DFT results

La4Mg3Al [P4/mmm] | r2SCAN | net magnetization: 0.00 μB per atom
lithium iridate [C2/c] | r2SCAN | net magnetization: 0.00 μB per atom
USI3 [Imma] | r2SCAN+rVV10 | net magnetization: 0.00 μB per atom
Ag3Mn2Cl8 [C2/m] | r2SCAN+U+rVV10 | net magnetization: 0.69 μB per atom
K2NiBr2Cl2 [Fmmm] | r2SCAN+U+rVV10 | net magnetization: 0.00 μB per atom
GdNb2O6 [P-1] | r2SCAN | net magnetization: 0.89 μB per atom
Cs8Au3Br4 [C2/m] | r2SCAN+rVV10 | net magnetization: 0.00 μB per atom
Sc6AtO12 [R-3] | r2SCAN | net magnetization: 0.00 μB per atom
Sr5In2As [I4/mcm] | r2SCAN | net magnetization: 0.00 μB per atom
BaSrIr [P21/m] | r2SCAN+rVV10 | net magnetization: 0.00 μB per atom
Ba12Pd6Sn [Im-3] | r2SCAN | net magnetization: 0.00 μB per atom
TiCuAu2 [Pmmm] | r2SCAN | net magnetization: 0.00 μB per atom
Ba3Sr2Pt [Immm] | r2SCAN | net magnetization: 0.00 μB per atom
AgTcO4F [P-1] | r2SCAN+rVV10 | net magnetization: 0.00 μB per atom
CsSrNpBr6 [Cc] | r2SCAN+rVV10 | net magnetization: 0.44 μB per atom
La6In2C [Fm-3m] | r2SCAN | net magnetization: 0.00 μB per atom
Ba7Bi(BO3)6 [R-3] | r2SCAN | net magnetization: 0.00 μB per atom
Ba7LaRh3 [R3m] | r2SCAN+rVV10 | net magnetization: 0.01 μB per atom
spinel zinc ferrite [Fd-3m] | r2SCANh (remark: in its own antiferromagnetic order) | net magnetization: 0.00 μB per atom
PbCuIrO5 [C2/m] | r2SCAN+U | net magnetization: 0.12 μB per atom
Ca3La2Pt2 [C2/m] | r2SCAN | net magnetization: 0.00 μB per atom
Sr3Ru2O9 [P-1] | r2SCAN | net magnetization: 0.14 μB per atom
LiTl3Np2S6 [C2/m] | r2SCAN+rVV10 | net magnetization: 0.00 μB per atom
Y2Cr2Ni15 [R-3m] | r2SCAN | net magnetization: 0.32 μB per atom
Sr4CdZn [P4/mmm] | r2SCAN | net magnetization: 0.00 μB per atom
PbFeBrCl4 [P-1] | r2SCAN+U+rVV10 | net magnetization: 0.00 μB per atom
HfRh3 [Pm-3m] | r2SCAN0 | net magnetization: 0.00 μB per atom
La2Ga [Immm] | r2SCAN | net magnetization: 0.00 μB per atom
C12H16N4Na [C2/c] | r2SCAN+rVV10 | net magnetization: 0.00 μB per atom
C6ON2S4F [Cmc21] | r2SCAN+rVV10 | net magnetization: 0.00 μB per atom
uranium oxysulfide [P4/nmm] | r2SCAN | net magnetization: 0.67 μB per atom
Y2C electride [R-3m] | rev-vdW-DF2 | net magnetization: 0.11 μB per atom